At the rev-vdW-DF2//r2SCAN+rVV10 level, the reaction Zn* + F* + H(Me2amd)(g) → Zn(Me2amd)* + HF(g) (Me2amd = N,N'-dimethylacetamidinate) at a top Zn atom (originally bonded to 5 F) on ZnF2(110) (1.65 nm² cell) (remark: not checked against measurements) shows a ligand-uptake reaction energy of -0.24 eV.

According to RPBE//r2SCAN+rVV10, the reaction Zr* + Hdmae(g) → Zr(dmae)* + H* (on O) (dmae = 2-dimethylaminoethoxide) at a top Zr atom (originally bonded to 6 O) on m-ZrO2(-111), clean surface (surface area of 1.33 nm² per cell) (remark: not checked against measurements) has a ligand-uptake reaction energy of -0.67 eV.

According to HSE06-D3(BJ)//r2SCAN+rVV10, the reaction Ga(tfac)2* + Htfac(g) → Ga(tfac)3* + H* (on O) (tfac = trifluoroacetylacetonate) at a top Ga atom (originally bonded to 3 O) on bare (010) surface of β-Ga2O3 (surface area of 1.37 nm² per cell) (remark: not checked against measurements; a state may be metastable; crowded by its periodic images; the surface is metastable, as it has a lower form) has a ligand-uptake reaction energy of -2.05 eV.

According to RPBE//r2SCAN+rVV10, the reaction LaH2* + F* + SiH4(g) → LaH3* + SiH3F(g) at a top La atom (originally bonded to 9 F) on (0001) surface of LaF3 (surface area of 1.33 nm² per cell) (remark: not checked against measurements) has a ligand-uptake reaction energy of 1.02 eV.

According to RPBE//r2SCAN+rVV10, the reaction Co(py)* + pyridine(g) → Co(py)2* (py = pyridine) at a top Co atom (originally bonded to 5 Cl) on (10-14) surface of CoCl2 (surface area of 1.49 nm² per cell) (remark: not checked against measurements) has a ligand-uptake reaction energy of 0.07 eV.

At the RPBE//r2SCAN+rVV10 level, the reaction Al(Me2amd)2* + F* + H(Me2amd)(g) → Al(Me2amd)3* + HF(g) (Me2amd = N,N'-dimethylacetamidinate) at a top Al atom (originally bonded to 3 O and 3 F) on (0001) surface of fluorinated α-Al2O3, 15.3 F atoms/nm² (surface area of 1.37 nm² per cell) (remark: not checked against measurements; a state may be metastable) shows a ligand-uptake reaction energy of 1.74 eV.

According to ωB97M-V//r2SCAN+rVV10, the reaction Hf(C2H5)* + F* + C2H6(g) → Hf(C2H5)2* + HF(g) at a top Hf atom (originally bonded to 6 F) on amorphous HfF4 (1.39 nm² cell) (remark: not checked against measurements; one site of one small amorphous model) has a ligand-uptake reaction energy of 2.31 eV.

According to HSE06-D3(BJ)//r2SCAN+rVV10, the reaction SnCl2* + F* + HCl(g) → SnCl3* + HF(g) at a top Sn atom (originally bonded to 5 O and 1 F) on fluorinated rutile SnO2(110), with 9.3 F per nm² (1.29 nm² cell) (remark: not checked against measurements; a state may be metastable; sensitive to the slab's thickness) has a ligand-uptake reaction energy of -0.25 eV.